We ran r2SCAN on N4Sc2Zr3 (20-3) (C2/m, no. 12) and found that its surface energy is 1.55 J/m^2.

When NiTi2Zr (130) (Cmcm, no. 63) (ISPIN = 1) is calculated with r2SCAN, the surface energy is 2.19 J/m^2.